Computed values

Q: What does r2SCAN+rVV10 give for ScGaS3 (R3m)?
A: The ΔEf is -1.5 eV/atom.

Q: What does r2SCAN meta-GGA give for hexagonal IrCu (P6₃/mmc)?
A: The volume is 13 A^3/atom.

Q: What does r2SCAN meta-GGA give for hexagonal Ti₄Au₄N₃ (P6̄m2)?
A: The shear modulus G is 68 GPa and the E is 182 GPa.

Q: What does r2SCAN+U+rVV10 give for monoclinic Ti₄Ge₇MoF₃₂ (Pm)?
A: The volumetric mass density is 3.59 g/cm³ and the energy above the lowest-energy combination of other phases is 55 meV/atom.

Q: What does r2SCAN+rVV10 give for a (100) slab of tetragonal Cd₂TiTe₄ (I4̄)?
A: The surface formation energy is 0.3 J/m2.

Task: estimate the HSE06+D3 result for T2-MgAl₂C₂ (P3̄m1).
Answer: ΔEf -0.2 eV/atom

Task: estimate the r2SCAN meta-GGA result for monoclinic TaNb₈Te (P2₁/c).
Answer: ΔEf -0.1 eV/atom

Task: estimate the r2SCAN meta-GGA result for hexagonal BaAg₅ (P6/mmm).
Answer: calculated bandgap 0.0 eV

Task: estimate the r2SCAN+rVV10 result for rhombohedral Ti₂Nb₄Cd₄Al₂C₃ (R3̄m).
Answer: shear modulus G 76 GPa and E 192 GPa

Q: What does r2SCAN+rVV10 give for monoclinic Pb₂Ac₂O₇ (P2₁)?
A: The ΔEf is -2.3 eV/atom.

Q: What does r2SCAN meta-GGA give for La2PdGa (Pmma)?
A: The magnetic moment per atom is 0.1 Bohr magnetons per atom.

Task: estimate the r2SCAN meta-GGA result for hexagonal CuIn₂Ga₂O₇ (P6₃/mmc).
Answer: ΔEf -1.6 eV/atom

Task: estimate the r2SCAN meta-GGA result for rhombohedral Ba₂Ir₅Ga₂ (R3̄m).
Answer: magnetic moment per atom 0.0 Bohr magnetons per atom

Task: estimate the r2SCAN meta-GGA result for rhombohedral ZnTa₂₇WSi₈N₄₀ (R3m).
Answer: ΔEf -1.2 eV/atom

Q: What does DFT (PBEsol) give for LiCu4Ge (F-43m)?
A: The bulk elastic modulus is 111 GPa.

Q: What does r2SCAN+rVV10 give for cubic RuPdAs₆ (Pn3̄)?
A: The volumetric mass density is 7.05 g/cm³, the energy above the lowest-energy combination of other phases is -24 meV/atom, the atomization energy per atom is 4.02 eV/atom and the electronic density of states at the Fermi level N(EF) is 0.02 per eV per atom.